Calculated properties

B₂Al₃As₄Sb (Imm2) by TASK (remark: doubtful) → hole effective mass (harmonic mean over directions) 0.349 m0
Zn₂Be₂STe₃ (Pmm2), at 1 GPa by DFT-r2SCAN → hole effective mass (harmonic mean over directions) 0.317 m0, median optical transition energy 5.564 eV
Au₂Cs₄PAs (Amm2) by DFT-PBEsol → hole effective mass (harmonic mean over directions) 0.757 m0, Hill-averaged shear modulus G_H 6.22 GPa, VRH Young's modulus 16.78 GPa, Poisson's ratio from the Hill-averaged bulk and shear moduli 0.349, polycrystalline longitudinal elastic wave velocity v_l 2.076 km s⁻¹
InGaS3 (P61), at 4.5 GPa by GAM → hole effective mass (harmonic mean over directions) 1.548 m0
Al₅Ga₂Sb₇ (R3m) by r²SCAN+rVV10 → hole effective mass (harmonic mean over directions) 0.160 m0
W4SeTe7 (P3m1) by DFT (LDA) → hole effective mass (harmonic mean over directions) 1.368 m0
GaSc₄YN₆ (P2/m), +3% axial strain in the [100] direction by DFT-PBEsol (remark: doubtful: the gap is so narrow that the bands may be inverted) → hole effective mass (harmonic mean over directions) 0.320 m0
WCl₆ (R-3), at 4.5 GPa by r²SCAN+D3(BJ) → hole effective mass (harmonic mean over directions) 0.696 m0
CsHTe (P2₁/m) by DFT-PBEsol → hole effective mass (harmonic mean over directions) 0.660 m0
ZnCdMg₂Te₄ (Cm), -1.5% [001] uniaxial strain, lateral dimensions fixed by DFT-PBEsol → hole effective mass (harmonic mean over directions) 0.326 m0
FeCuBr₂I₂ (P1), -2% biaxial strain parallel to (010) by DFT-HSE06 → hole effective mass (harmonic mean over directions) 1.907 m0, largest atomic spin magnetic moment 3.926 μB, strain energy 1.435 meV per atom, avg. in-plane stress (+ = tension) -0.324 GPa
NbInPb₂O₆ (Fm-3m) by MS0 (remark: doubtful) → hole effective mass (harmonic mean over directions) 1.633 m0
C₂H₄N₂O₂ (P2₁/c), at 6 GPa by DFT (LDA) → hole effective mass (harmonic mean over directions) 2.433 m0
NaH3NBr (P21) by DFT-PBEsol → hole effective mass (harmonic mean over directions) 3.198 m0
Pb6SSe2Te3 (C2/m) by DFT-r2SCAN (remark: doubtful) → hole effective mass (harmonic mean over directions) 0.135 m0
MgHgZn2TeSe3 (Cm), -3% biaxial strain in the (001) plane by DFT-r2SCAN → hole effective mass (harmonic mean over directions) 0.277 m0, strain energy 9.234 meV per atom, avg. in-plane stress (+ = tension) -1.878 GPa
C7H10NO5P (P-1) by rVV10 (remark: doubtful) → hole effective mass (harmonic mean over directions) 2.843 m0
C8H2Cl4O4 (C2/m), at 4.5 GPa by rVV10 (remark: doubtful) → hole effective mass (harmonic mean over directions) 2.705 m0
SnPbS₂ (Amm2) by DFT-HSE06 (remark: doubtful) → hole effective mass (harmonic mean over directions) 0.211 m0
AlAsO4 (C2221) by DFT-PBEsol → hole effective mass (harmonic mean over directions) 2.712 m0, Hill-averaged shear modulus G_H 22.39 GPa, VRH Young's modulus 43.33 GPa, Poisson's ratio from the Hill-averaged bulk and shear moduli -0.033, polycrystalline longitudinal elastic wave velocity v_l 3.825 km s⁻¹
Cu₂SrO₂ (I4₁/amd), +3% biaxial strain parallel to (100), zero out-of-plane strain by DFT-r2SCAN → hole effective mass (harmonic mean over directions) 0.880 m0, strain energy 16.47 meV per atom, avg. in-plane stress (+ = tension) 5.759 GPa
CFN (Imm2) by r²SCAN+D3(BJ) (remark: doubtful) → hole effective mass (harmonic mean over directions) 4.107 m0
Sn₄HfSe₁₀ (P-3m1), +1% biaxial strain parallel to (0001) by r²SCAN+D3(BJ) → hole effective mass (harmonic mean over directions) 0.744 m0, strain energy 2.068 meV per atom, avg. in-plane stress (+ = tension) 1.292 GPa
Ge3SiC4 (P-6m2), -1% uniaxial strain along [11-20] by r²SCAN+rVV10 → hole effective mass (harmonic mean over directions) 0.668 m0, strain energy 2.149 meV per atom, uniaxial tensile stress (negative in compression) -4.478 GPa